Relaxed structures from a DFT study of these cases:
- bis(ethylcyclopentadienyl)ruthenium adsorbed on a full inhibitor layer of benzenethiol (bound by PhSH → C6H5S* + ½ H2; 1.9 per nm²) on bare Ru(0001)
- the reaction Ru(EtCp)2 → C14H17Ru* + H* (by C-H scission; Ru(EtCp)2 = bis(ethylcyclopentadienyl)ruthenium) at a full inhibitor layer of benzenethiol (bound by PhSH → C6H5S* + ½ H2; 1.9 per nm²) on bare Ru(0001)
- the reaction [C6H5S]* + Ru(EtCp)2 → EtCp* + [C6H5S]Ru(EtCp)* (Ru(EtCp)2 = bis(ethylcyclopentadienyl)ruthenium) at a full inhibitor layer of benzenethiol (bound by PhSH → C6H5S* + ½ H2; 1.9 per nm²) on bare Ru(0001)
- bis(ethylcyclopentadienyl)ruthenium adsorbed on a full inhibitor layer of benzenethiol (bound by PhSH → C6H5S* + ½ H2; 1.9 per nm²), less one molecule per cell, on bare Ru(0001)
- the reaction Ru(EtCp)2 → C14H17Ru* + H* (by C-H scission; Ru(EtCp)2 = bis(ethylcyclopentadienyl)ruthenium) at a full inhibitor layer of benzenethiol (bound by PhSH → C6H5S* + ½ H2; 1.9 per nm²), less one molecule per cell, on bare Ru(0001)

They can include metastable forms and reference structures, such as a clean host or a free molecule. Learned potentials proposed many of the starting structures, and made any amorphous part.

A slab (C26H28Ru101S2), relaxed in r2SCAN+rVV10 with the first 50 atoms held:
157
Lattice="13.485 0 0 -6.7425 11.6784 0 0 0 25" pbc="T T F"
Ru 0 1.557 6
Ru 2.697 1.557 6
Ru 5.394 1.557 6
Ru 8.091 1.557 6
Ru 10.788 1.557 6
Ru -1.349 3.893 6
Ru 1.348 3.893 6
Ru 4.045 3.893 6
Ru 6.742 3.893 6
Ru 9.439 3.893 6
Ru -2.697 6.229 6
Ru 0 6.229 6
Ru 2.697 6.229 6
Ru 5.394 6.229 6
Ru 8.091 6.229 6
Ru -4.046 8.564 6
Ru -1.349 8.564 6
Ru 1.348 8.564 6
Ru 4.045 8.564 6
Ru 6.742 8.564 6
Ru -5.394 10.9 6
Ru -2.697 10.9 6
Ru 0 10.9 6
Ru 2.697 10.9 6
Ru 5.394 10.9 6
Ru 1.348 0.779 8.126
Ru 4.045 0.779 8.126
Ru 6.742 0.779 8.126
Ru 9.439 0.779 8.126
Ru 12.136 0.779 8.126
Ru 0 3.114 8.126
Ru 2.697 3.114 8.126
Ru 5.394 3.114 8.126
Ru 8.091 3.114 8.126
Ru 10.788 3.114 8.126
Ru -1.349 5.45 8.126
Ru 1.348 5.45 8.126
Ru 4.045 5.45 8.126
Ru 6.742 5.45 8.126
Ru 9.439 5.45 8.126
Ru -2.697 7.786 8.126
Ru 0 7.786 8.126
Ru 2.697 7.786 8.126
Ru 5.394 7.786 8.126
Ru 8.091 7.786 8.126
Ru -4.046 10.121 8.126
Ru -1.349 10.121 8.126
Ru 1.348 10.121 8.126
Ru 4.045 10.121 8.126
Ru 6.742 10.121 8.126
Ru 8.095 1.538 10.229
Ru -0.017 1.572 10.236
Ru 2.711 1.57 10.221
Ru 5.395 1.558 10.25
Ru 4.051 3.884 10.243
Ru 9.452 3.881 10.234
Ru -2.706 6.224 10.247
Ru 2.697 6.215 10.224
Ru 8.107 6.223 10.25
Ru -4.037 8.56 10.243
Ru 1.353 8.57 10.225
Ru 4.06 8.578 10.234
Ru -5.381 10.885 10.242
Ru -0.001 10.9 10.249
Ru 10.783 1.565 10.258
Ru -1.37 3.891 10.272
Ru 1.353 3.891 10.252
Ru 6.746 3.9 10.26
Ru 0.001 6.238 10.252
Ru 5.394 6.231 10.255
Ru -1.343 8.556 10.259
Ru 6.746 8.568 10.255
Ru -2.703 10.901 10.258
Ru 2.695 10.895 10.256
Ru 5.39 10.899 10.268
Ru 1.354 0.797 12.241
Ru 6.751 0.797 12.275
Ru 9.442 0.789 12.284
Ru 12.142 0.774 12.339
Ru -0.036 3.147 12.309
Ru 5.431 3.114 12.285
Ru 8.076 3.098 12.282
Ru 10.8 3.124 12.345
Ru -1.309 5.449 12.293
Ru 1.341 5.447 12.262
Ru 6.765 5.406 12.304
Ru 4.07 5.483 12.34
Ru 2.663 7.746 12.315
Ru 5.418 7.726 12.3
Ru 0.007 7.796 12.279
Ru -4.023 10.081 12.292
Ru -1.333 10.142 12.268
Ru 6.728 10.173 12.32
Ru 4.074 0.782 12.352
Ru 2.722 3.164 12.377
Ru -2.638 7.816 12.424
Ru 8.079 7.842 12.38
Ru 1.288 10.14 12.428
Ru 4.052 10.143 12.432
Ru 9.44 5.435 12.452
C 1.18 2.33 14.32
S 4.613 6.646 14.328
S 6.501 11.583 14.302
C 2.567 0.284 14.409
C 1.268 0.892 14.355
C 9.449 6.281 14.415
C 8.261 7.169 14.445
C 2.032 7.855 14.417
C 3.447 8.01 14.355
C -4.797 8.53 14.416
C -3.315 8.539 14.403
C 3.765 1.073 14.499
C 3.638 2.516 14.477
H 0.201 2.782 14.54
C 2.357 3.139 14.515
Ru 8.956 3.983 14.529
H -0.479 5.431 14.46
C -2.833 7.177 14.495
C 1.206 9.063 14.452
C 4.06 9.328 14.479
C 1.795 10.358 14.537
C 3.244 10.483 14.541
H -4.118 10.926 14.709
H 8.985 1.091 14.795
H 4.492 3.114 14.79
H 1.604 6.924 14.777
H 0.191 8.965 14.82
H 8.088 9.331 14.828
H 2.254 4.147 14.902
H 7.317 6.844 14.862
H -2.746 9.34 14.87
H 5.065 9.367 14.883
H 4.629 0.64 14.994
H 6.61 2.32 14.965
H 1.205 11.14 14.999
H 3.69 11.381 14.953
H 9.502 5.573 15.311
C 8.785 1.983 15.359
H -1.814 4.699 15.351
C -1.081 5.506 15.386
H -0.981 7.651 15.442
H 11.585 1.859 15.536
C 7.517 2.637 15.457
C -1.739 6.867 15.49
C 9.741 2.682 16.168
H -0.397 5.33 16.222
C 7.676 3.767 16.312
C 11.129 2.225 16.462
H -2.198 6.959 16.488
H 6.909 4.478 16.581
H -1.752 3.068 16.804
C 9.037 3.774 16.753
H 10.549 0.262 17.203
H 9.486 4.521 17.395
C 11.148 1.118 17.52
H 12.168 0.769 17.687
H 10.744 1.475 18.47

A slab (C12H10Ru100S2), relaxed in r2SCAN+rVV10 with the first 50 atoms held:
124
Lattice="13.485 0 0 -6.7425 11.6784 0 0 0 22.5" pbc="T T F"
Ru 0 1.557 6
Ru 2.697 1.557 6
Ru 5.394 1.557 6
Ru 8.091 1.557 6
Ru 10.788 1.557 6
Ru -1.349 3.893 6
Ru 1.348 3.893 6
Ru 4.045 3.893 6
Ru 6.742 3.893 6
Ru 9.439 3.893 6
Ru -2.697 6.229 6
Ru 0 6.229 6
Ru 2.697 6.229 6
Ru 5.394 6.229 6
Ru 8.091 6.229 6
Ru -4.046 8.564 6
Ru -1.349 8.564 6
Ru 1.348 8.564 6
Ru 4.045 8.564 6
Ru 6.742 8.564 6
Ru -5.394 10.9 6
Ru -2.697 10.9 6
Ru 0 10.9 6
Ru 2.697 10.9 6
Ru 5.394 10.9 6
Ru 1.348 0.779 8.126
Ru 4.045 0.779 8.126
Ru 6.742 0.779 8.126
Ru 9.439 0.779 8.126
Ru 12.136 0.779 8.126
Ru 0 3.114 8.126
Ru 2.697 3.114 8.126
Ru 5.394 3.114 8.126
Ru 8.091 3.114 8.126
Ru 10.788 3.114 8.126
Ru -1.349 5.45 8.126
Ru 1.348 5.45 8.126
Ru 4.045 5.45 8.126
Ru 6.742 5.45 8.126
Ru 9.439 5.45 8.126
Ru -2.697 7.786 8.126
Ru 0 7.786 8.126
Ru 2.697 7.786 8.126
Ru 5.394 7.786 8.126
Ru 8.091 7.786 8.126
Ru -4.046 10.121 8.126
Ru -1.349 10.121 8.126
Ru 1.348 10.121 8.126
Ru 4.045 10.121 8.126
Ru 6.742 10.121 8.126
Ru -0.019 1.57 10.234
Ru 2.709 1.566 10.22
Ru 4.054 3.887 10.249
Ru -2.699 6.225 10.249
Ru 2.698 6.22 10.229
Ru 1.345 8.57 10.225
Ru 4.064 8.575 10.239
Ru 6.75 8.566 10.232
Ru -5.389 10.882 10.233
Ru -0.002 10.905 10.24
Ru 2.69 10.898 10.25
Ru 5.398 1.566 10.259
Ru 8.098 1.552 10.258
Ru 10.777 1.557 10.25
Ru -1.356 3.893 10.258
Ru 1.351 3.891 10.268
Ru 6.742 3.891 10.266
Ru 9.444 3.898 10.254
Ru -0.004 6.234 10.255
Ru 5.391 6.227 10.253
Ru 8.098 6.227 10.257
Ru -4.045 8.559 10.261
Ru -1.349 8.562 10.254
Ru -2.703 10.901 10.262
Ru 5.388 10.894 10.266
Ru 1.349 0.779 12.241
Ru 6.758 0.797 12.288
Ru 9.447 0.807 12.298
Ru 12.149 0.764 12.343
Ru 5.454 3.121 12.31
Ru 8.099 3.1 12.305
Ru 10.787 3.121 12.303
Ru -0.044 3.164 12.318
Ru -1.335 5.448 12.299
Ru 1.328 5.444 12.278
Ru 6.785 5.421 12.3
Ru 9.447 5.448 12.306
Ru 5.455 7.719 12.319
Ru -2.703 7.789 12.304
Ru -0.038 7.782 12.292
Ru 2.651 7.755 12.318
Ru 8.112 7.787 12.295
Ru -4.019 10.059 12.317
Ru -1.36 10.11 12.276
Ru 6.741 10.142 12.336
Ru 4.077 0.766 12.351
Ru 2.707 3.148 12.351
Ru 4.062 5.488 12.356
Ru 1.276 10.134 12.408
Ru 4.041 10.139 12.42
C 2.563 0.074 14.342
C 1.306 0.772 14.344
C 1.31 2.211 14.334
S 4.596 6.718 14.325
S 6.496 11.539 14.286
C 2.004 7.894 14.427
C 3.415 8.072 14.362
C 3.804 0.79 14.502
C 3.776 2.225 14.492
C 2.54 2.944 14.503
C 1.153 9.082 14.47
C 4.003 9.4 14.493
C 1.719 10.388 14.534
C 3.162 10.54 14.537
H 0.368 2.723 14.57
H -4.193 10.681 14.58
H 4.676 2.756 14.796
H 1.591 6.953 14.776
H 0.135 8.947 14.824
H 2.512 3.941 14.928
H 5.004 9.457 14.903
H 1.129 11.196 14.949
H 3.573 11.469 14.919
H 4.649 0.283 14.952

A slab (C26H28Ru101S2), relaxed in r2SCAN+rVV10 with the first 50 atoms held:
157
Lattice="13.485 0 0 -6.7425 11.6784 0 0 0 25" pbc="T T F"
Ru 0 1.557 6
Ru 2.697 1.557 6
Ru 5.394 1.557 6
Ru 8.091 1.557 6
Ru 10.788 1.557 6
Ru -1.349 3.893 6
Ru 1.348 3.893 6
Ru 4.045 3.893 6
Ru 6.742 3.893 6
Ru 9.439 3.893 6
Ru -2.697 6.229 6
Ru 0 6.229 6
Ru 2.697 6.229 6
Ru 5.394 6.229 6
Ru 8.091 6.229 6
Ru -4.046 8.564 6
Ru -1.349 8.564 6
Ru 1.348 8.564 6
Ru 4.045 8.564 6
Ru 6.742 8.564 6
Ru -5.394 10.9 6
Ru -2.697 10.9 6
Ru 0 10.9 6
Ru 2.697 10.9 6
Ru 5.394 10.9 6
Ru 1.348 0.779 8.126
Ru 4.045 0.779 8.126
Ru 6.742 0.779 8.126
Ru 9.439 0.779 8.126
Ru 12.136 0.779 8.126
Ru 0 3.114 8.126
Ru 2.697 3.114 8.126
Ru 5.394 3.114 8.126
Ru 8.091 3.114 8.126
Ru 10.788 3.114 8.126
Ru -1.349 5.45 8.126
Ru 1.348 5.45 8.126
Ru 4.045 5.45 8.126
Ru 6.742 5.45 8.126
Ru 9.439 5.45 8.126
Ru -2.697 7.786 8.126
Ru 0 7.786 8.126
Ru 2.697 7.786 8.126
Ru 5.394 7.786 8.126
Ru 8.091 7.786 8.126
Ru -4.046 10.121 8.126
Ru -1.349 10.121 8.126
Ru 1.348 10.121 8.126
Ru 4.045 10.121 8.126
Ru 6.742 10.121 8.126
Ru 8.093 1.536 10.221
Ru -0.009 1.566 10.235
Ru 2.703 1.563 10.239
Ru 10.771 1.572 10.235
Ru 1.338 3.891 10.248
Ru 9.435 3.887 10.241
Ru -2.698 6.225 10.248
Ru 2.695 6.202 10.22
Ru -4.045 8.541 10.245
Ru -1.342 8.555 10.238
Ru 1.339 8.572 10.219
Ru 4.068 8.577 10.232
Ru -5.402 10.89 10.232
Ru -0.02 10.904 10.245
Ru 2.705 10.9 10.237
Ru 5.392 10.886 10.249
Ru 5.381 1.562 10.252
Ru -1.348 3.879 10.262
Ru 4.055 3.892 10.251
Ru 6.764 3.888 10.256
Ru 0.002 6.238 10.252
Ru 5.403 6.232 10.251
Ru 8.114 6.225 10.264
Ru 6.768 8.561 10.279
Ru -2.706 10.918 10.254
Ru 2.689 7.755 12.241
Ru 1.369 0.744 12.297
Ru 12.08 0.735 12.312
Ru 6.697 0.773 12.297
Ru 9.461 0.777 12.29
Ru 5.4 3.115 12.268
Ru 10.788 3.116 12.287
Ru -1.333 5.434 12.306
Ru 1.344 5.437 12.274
Ru 9.487 5.412 12.331
Ru 4.077 5.496 12.318
Ru 6.803 5.452 12.303
Ru -2.661 7.758 12.313
Ru 0.011 7.822 12.338
Ru 5.398 7.752 12.314
Ru -4.066 10.091 12.26
Ru -1.354 10.165 12.272
Ru 1.304 10.16 12.334
Ru 6.691 10.176 12.344
Ru 4.05 0.81 12.398
Ru 0.017 3.087 12.351
Ru 8.085 3.104 12.419
Ru 2.725 3.162 12.354
Ru 3.988 10.096 12.358
Ru 8.1 7.755 12.505
H 8.095 1.514 13.325
C -4.201 8.702 14.061
H -4.054 9.824 14.115
C 7.765 3.698 14.347
H 5.606 4.398 14.27
S 4.472 6.846 14.312
C 3.052 7.935 14.344
S 6.209 11.553 14.326
C 0.834 1.046 14.385
C 0.547 2.481 14.413
C 1.736 7.398 14.368
C -2.96 7.97 14.402
C 0.554 8.234 14.434
C 3.295 9.379 14.39
C 2.155 0.553 14.494
C 3.327 1.397 14.498
C 3.056 2.831 14.503
C 1.72 3.327 14.484
C 0.797 9.675 14.468
C 2.111 10.209 14.487
H -0.872 6.093 14.587
H 1.628 6.345 14.621
H 10.379 2.73 14.653
Ru 8.308 5.833 14.681
H 1.569 4.349 14.817
C 6.566 4.383 14.784
H -1.877 4.659 14.79
H -2.147 8.607 14.773
H -0.009 10.311 14.826
H 2.253 11.228 14.818
H 3.818 3.492 14.897
C 8.21 8.204 14.943
H 4.182 9.709 14.934
H -4.478 11.221 14.851
H -0.341 2.8 14.957
H -0.265 7.875 15.048
H 4.186 1.055 15.072
H 7.27 8.719 15.092
C -1.352 5.447 15.336
C 8.702 3.784 15.445
C -3.389 6.938 15.395
C 9.925 2.958 15.633
H 8.685 1.199 15.844
H -0.558 4.986 15.93
C 8.83 7.373 15.941
C 6.789 4.962 16.062
H 10.675 3.483 16.227
C -2.323 6.248 16.193
H 10.384 0.937 16.293
C 9.554 1.647 16.328
C 8.098 4.575 16.47
H 6.086 5.561 16.621
H -1.759 7.014 16.747
H -2.772 5.599 16.951
H 8.468 7.265 16.957
H 9.29 1.824 17.373
H 8.56 4.823 17.416

A slab (C26H28Ru101S2), relaxed in r2SCAN+rVV10 with the first 50 atoms held:
157
Lattice="13.485 0 0 -6.7425 11.6784 0 0 0 25" pbc="T T F"
Ru 0 1.557 6
Ru 2.697 1.557 6
Ru 5.394 1.557 6
Ru 8.091 1.557 6
Ru 10.788 1.557 6
Ru -1.349 3.893 6
Ru 1.348 3.893 6
Ru 4.045 3.893 6
Ru 6.742 3.893 6
Ru 9.439 3.893 6
Ru -2.697 6.229 6
Ru 0 6.229 6
Ru 2.697 6.229 6
Ru 5.394 6.229 6
Ru 8.091 6.229 6
Ru -4.046 8.564 6
Ru -1.349 8.564 6
Ru 1.348 8.564 6
Ru 4.045 8.564 6
Ru 6.742 8.564 6
Ru -5.394 10.9 6
Ru -2.697 10.9 6
Ru 0 10.9 6
Ru 2.697 10.9 6
Ru 5.394 10.9 6
Ru 1.348 0.779 8.126
Ru 4.045 0.779 8.126
Ru 6.742 0.779 8.126
Ru 9.439 0.779 8.126
Ru 12.136 0.779 8.126
Ru 0 3.114 8.126
Ru 2.697 3.114 8.126
Ru 5.394 3.114 8.126
Ru 8.091 3.114 8.126
Ru 10.788 3.114 8.126
Ru -1.349 5.45 8.126
Ru 1.348 5.45 8.126
Ru 4.045 5.45 8.126
Ru 6.742 5.45 8.126
Ru 9.439 5.45 8.126
Ru -2.697 7.786 8.126
Ru 0 7.786 8.126
Ru 2.697 7.786 8.126
Ru 5.394 7.786 8.126
Ru 8.091 7.786 8.126
Ru -4.046 10.121 8.126
Ru -1.349 10.121 8.126
Ru 1.348 10.121 8.126
Ru 4.045 10.121 8.126
Ru 6.742 10.121 8.126
Ru 8.09 1.541 10.214
Ru -0.016 1.57 10.238
Ru 2.683 1.564 10.226
Ru 10.771 1.573 10.238
Ru 6.759 3.888 10.244
Ru 9.437 3.896 10.245
Ru -2.699 6.237 10.243
Ru 0.002 6.232 10.249
Ru 2.69 6.202 10.226
Ru 5.393 6.233 10.239
Ru -4.045 8.543 10.247
Ru -1.345 8.554 10.242
Ru 1.335 8.572 10.221
Ru 4.059 8.579 10.231
Ru -5.403 10.902 10.238
Ru -0.012 10.902 10.25
Ru 2.7 10.903 10.236
Ru 5.389 10.891 10.249
Ru 5.392 1.562 10.266
Ru -1.352 3.886 10.27
Ru 1.352 3.878 10.262
Ru 4.042 3.893 10.261
Ru 8.11 6.226 10.257
Ru 6.765 8.562 10.276
Ru -2.702 10.904 10.26
Ru 2.677 7.753 12.247
Ru 12.066 0.718 12.312
Ru 1.39 0.755 12.337
Ru 4.049 0.773 12.3
Ru 6.736 0.802 12.296
Ru 9.435 0.806 12.27
Ru 5.42 3.119 12.271
Ru 10.768 3.125 12.29
Ru 1.344 5.428 12.279
Ru 9.48 5.423 12.337
Ru -1.358 5.466 12.289
Ru 4.076 5.496 12.311
Ru 6.79 5.45 12.283
Ru 5.388 7.749 12.302
Ru -0.001 7.814 12.348
Ru -4.073 10.103 12.28
Ru -1.366 10.14 12.284
Ru 1.317 10.164 12.336
Ru 6.699 10.183 12.33
Ru 2.752 3.14 12.397
Ru 8.083 3.077 12.367
Ru -0.04 3.157 12.419
Ru -2.689 7.762 12.353
Ru 3.985 10.093 12.353
Ru 8.068 7.764 12.5
H 5.374 0.049 13.384
C -4.337 8.774 14.098
H 5.47 4.147 14.227
H -4.227 9.907 14.167
C 7.67 3.501 14.325
S 4.481 6.846 14.31
C 3.064 7.938 14.347
S 6.174 11.454 14.328
C 0.594 1.139 14.374
C 1.743 7.41 14.378
C -3.142 7.974 14.449
C 0.571 8.261 14.44
C 3.322 9.381 14.389
C 2.007 0.976 14.45
C 2.856 2.162 14.476
C -0.005 2.463 14.486
C 2.285 3.465 14.506
C 0.84 3.605 14.497
C 0.832 9.699 14.475
C 2.148 10.222 14.486
Ru 8.151 5.685 14.617
H 1.63 6.357 14.637
H 10.279 2.642 14.671
C 6.443 4.155 14.738
H 2.423 0.057 14.84
H 3.871 2.037 14.841
C 8.006 8.243 14.84
H 0.031 10.34 14.828
H 2.298 11.243 14.812
H -0.997 2.527 14.916
H 2.873 4.282 14.91
H 0.432 4.526 14.884
H -2.302 8.548 14.86
H 4.211 9.7 14.935
H -1.955 4.777 14.976
H -0.964 6.216 14.997
H -0.259 7.92 15.05
H 7.066 8.763 14.956
C 8.593 3.677 15.431
C -3.651 6.923 15.398
C -1.547 5.548 15.636
C 9.841 2.899 15.651
C 8.511 7.319 15.822
H 8.654 1.115 15.963
C 6.618 4.763 16.008
H 10.579 3.474 16.21
C -2.66 6.303 16.338
H 10.364 0.924 16.407
C 9.515 1.612 16.414
C 7.938 4.458 16.435
H -0.873 5.08 16.357
H 5.88 5.342 16.543
H 8.086 7.222 16.816
H -2.212 7.108 16.942
H -3.166 5.643 17.046
H 8.37 4.745 17.383
H 9.256 1.833 17.451

A slab (C12H10Ru100S2), relaxed in r2SCAN+rVV10 with the first 50 atoms held:
124
Lattice="13.485 0 0 -6.7425 11.6784 0 0 0 22.5" pbc="T T F"
Ru 0 1.557 6
Ru 2.697 1.557 6
Ru 5.394 1.557 6
Ru 8.091 1.557 6
Ru 10.788 1.557 6
Ru -1.349 3.893 6
Ru 1.348 3.893 6
Ru 4.045 3.893 6
Ru 6.742 3.893 6
Ru 9.439 3.893 6
Ru -2.697 6.229 6
Ru 0 6.229 6
Ru 2.697 6.229 6
Ru 5.394 6.229 6
Ru 8.091 6.229 6
Ru -4.046 8.564 6
Ru -1.349 8.564 6
Ru 1.348 8.564 6
Ru 4.045 8.564 6
Ru 6.742 8.564 6
Ru -5.394 10.9 6
Ru -2.697 10.9 6
Ru 0 10.9 6
Ru 2.697 10.9 6
Ru 5.394 10.9 6
Ru 1.348 0.779 8.126
Ru 4.045 0.779 8.126
Ru 6.742 0.779 8.126
Ru 9.439 0.779 8.126
Ru 12.136 0.779 8.126
Ru 0 3.114 8.126
Ru 2.697 3.114 8.126
Ru 5.394 3.114 8.126
Ru 8.091 3.114 8.126
Ru 10.788 3.114 8.126
Ru -1.349 5.45 8.126
Ru 1.348 5.45 8.126
Ru 4.045 5.45 8.126
Ru 6.742 5.45 8.126
Ru 9.439 5.45 8.126
Ru -2.697 7.786 8.126
Ru 0 7.786 8.126
Ru 2.697 7.786 8.126
Ru 5.394 7.786 8.126
Ru 8.091 7.786 8.126
Ru -4.046 10.121 8.126
Ru -1.349 10.121 8.126
Ru 1.348 10.121 8.126
Ru 4.045 10.121 8.126
Ru 6.742 10.121 8.126
Ru -0.017 1.568 10.234
Ru 2.695 1.56 10.234
Ru 8.087 1.556 10.242
Ru 10.779 1.569 10.237
Ru -2.695 6.23 10.247
Ru 2.695 6.205 10.236
Ru 1.333 8.574 10.219
Ru 4.067 8.573 10.234
Ru 6.756 8.557 10.243
Ru -5.394 10.889 10.24
Ru -0.005 10.899 10.247
Ru 5.399 1.561 10.264
Ru -1.35 3.89 10.262
Ru 1.357 3.884 10.267
Ru 4.048 3.887 10.259
Ru 6.745 3.893 10.255
Ru 9.438 3.895 10.254
Ru 0.001 6.229 10.258
Ru 5.397 6.228 10.257
Ru 8.094 6.23 10.255
Ru -4.048 8.555 10.264
Ru -1.349 8.567 10.251
Ru -2.693 10.902 10.267
Ru 2.695 10.899 10.251
Ru 5.406 10.891 10.257
Ru 1.394 0.737 12.323
Ru 12.09 0.709 12.313
Ru 4.088 0.776 12.295
Ru 6.745 0.812 12.3
Ru 9.426 0.818 12.281
Ru 5.444 3.114 12.296
Ru 8.101 3.108 12.307
Ru 10.762 3.126 12.295
Ru 1.336 5.429 12.294
Ru 6.793 5.426 12.302
Ru 9.445 5.448 12.306
Ru -1.389 5.451 12.29
Ru 4.106 5.472 12.345
Ru 5.417 7.732 12.346
Ru -2.719 7.773 12.305
Ru -0.025 7.774 12.35
Ru 2.708 7.777 12.25
Ru 8.111 7.778 12.305
Ru -4.025 10.077 12.287
Ru -1.389 10.146 12.303
Ru 4.037 10.133 12.299
Ru 2.752 3.126 12.407
Ru -0.035 3.169 12.429
Ru 6.751 10.132 12.365
Ru 1.346 10.162 12.356
S 4.378 6.839 14.314
C 2.821 7.767 14.349
C 2.819 9.208 14.319
S 6.161 11.345 14.32
C 1.978 0.895 14.437
C 0.564 1.045 14.355
C 1.561 7.083 14.358
C 2.805 2.098 14.478
C -0.058 2.359 14.478
C 2.212 3.394 14.526
C 0.758 3.516 14.539
C 0.314 7.795 14.499
C 0.345 9.231 14.489
C 1.586 9.945 14.498
H 1.579 6.024 14.613
H 3.757 9.714 14.581
H 3.821 1.991 14.845
H -0.551 9.76 14.805
H -4.342 11.639 14.791
H -1.064 2.396 14.879
H 2.8 4.2 14.949
H 1.627 10.93 14.947
H 0.32 4.408 14.974
H -0.532 7.292 14.956
